Simulation summary

We ran GGA-PBEsol on InGa<sub>2</sub>P<sub>2</sub>As in No. 156 (pressure: 6 GPa) and found that its unit-cell parameter a is 3.890 angstrom, its cell parameter along the c axis is 9.658 angstrom, its mass density is 5.133 g/cm^3 and its mean NN distance is 2.364 angstrom.